We ran r2SCAN meta-GGA on Mn3Pd7 in #12 and found that its shear modulus is 57 GPa and its Young's modulus is 153 GPa.
We ran an optimally tuned hybrid (PBE-based) on GaGeTe in R-3m and found that its tuned share of exact exchange at short range is 25.9 % and its spread of the Wannier function that it's tuned on is 2.37 Å².
We ran r2SCAN meta-GGA on BiCu8Mg4Ge4Te15(3 0 -1) in #8 and found that its surface energy is 0.38 J/m2.
We ran r²SCAN+U on GeV3O9 in #130 and found that its shear modulus is 27 GPa and its Young's modulus is 56 GPa.
We ran r²SCAN+U+rVV10 on KCo(C2H8N2)(CO3)2·H2O in #13 and found that its density is 2.06 g/cm³ and its energy above competing phases is 80 meV/atom.
When ScIn3S6 in #141 is calculated with the study of doping limits (r²SCAN, against HSE06's band edges), the p-type doping limit above the valence-band top is 0.94 eV, the n-type doping limit below the conduction-band bottom is -0.34 eV and the lower doping limit is -0.34 eV.
We ran optB86b-vdW on Ge7PF32 in #217 and found that its net magnetic moment is 0.00 μB/atom.
When TaNiAl in #38 is calculated with r2SCAN meta-GGA, the shear modulus is 115 GPa and the Young's modulus is 287 GPa.
We ran r²SCAN+rVV10 on MnV2O5 in Cmcm and found that its shear modulus is 66 GPa and its Young's modulus is 175 GPa.
We ran r²SCAN+rVV10 on the (111) surface of Y2SnSb in Cmcm and found that its work function is 3.95 eV.
We ran HSE06 with spin-orbit coupling where it matters, over all directions on ilmenite-type MgSnO3 and found that its mean electron effective mass is 0.33 m_e.
When Cs3As2Cl9 in #164 is calculated with r²SCAN+rVV10, the net magnetic moment is 0.00 μB/atom.
Experiment gives MnO2 (β, P42/mnm) an electron affinity of 5.29 eV (pyrolytic, n-type, high vacuum after heat treatment). We ran HSE06, as a correction to r²SCAN+U+rVV10 on MnO2(1 1 0) in #87 and found that its ionisation energy by HSE06 is 8.99 eV and its electron affinity by HSE06 is 5.93 eV.
When In4GeAs2Te in I-42m is calculated with r²SCAN+rVV10, the formation energy is -0.28 eV/atom.
When Sc5Se8 in #12 is calculated with DFT (PBEsol), the bulk modulus is 45 GPa.
We ran r2SCAN meta-GGA on the (021) surface of Co3Be5 in Cmmm (no spin) and found that its surface energy is 2.93 J/m2.
We ran r2SCAN meta-GGA on hR24-WB3 in #166 and found that its net magnetic moment is 0.00 μB/atom.
We ran r²SCAN, for its lowest face on Nb7B4C4 in #71 and found that its surface energy is 1.54 J/m² and its work function is 3.15 eV.
We ran r2SCAN meta-GGA on FeNi5 in #12 and found that its net magnetic moment is 1.08 μB/atom.
We ran r²SCANh on ordered Ba0.25Sr5.75SnO8 in #65 and found that its calculated band gap is 3.57 eV.
We ran r2SCAN meta-GGA on Zr5CuSb3 in P63/mcm and found that its density is 7.86 g/cm³, its energy above competing phases is -60 meV/atom, its cohesive energy is 5.22 eV/atom and its states at Fermi level is 0.48 per eV per atom.
We ran r2SCAN meta-GGA on NbCoRu(11-20) in #194 and found that its adsorption energy of H by r2SCAN is -0.88 eV.
When MoMn3Ni12 in Im-3m is calculated with r2SCAN meta-GGA, the volume is 11.3 Å³/atom.
When Ba2NdBiO6 in C2/m is calculated with HSE06 hybrid DFT (remark: 4f levels left out), the calculated band gap is 3.52 eV.